First-principles data

Ga3Pd (space group #63) by r2SCAN -> E_f -0.24 eV atom⁻¹
Bi2Te3 (space group #109) by PBEsol -> E_f 0.04 eV atom⁻¹; vs lab value: Bi2Te3 (R-3m): formation enthalpy = -77.4 kJ/mol (298 K)
Sr3CaCl8 (space group I4/mmm) by SevenNet-0 (machine-learned potential) -> E_f -2.54 eV atom⁻¹
VTlTe3 (space group #20) by r2SCAN -> E_f -0.30 eV atom⁻¹